Calculated properties

Formula	Symmetry	System	Theory	Computed band gap Eg [eV]
rhombohedral Pt3Pd5 intermetallic	R-3m	with the lattice vectors of Pt3Ag5	GGA-PBEsol	0.00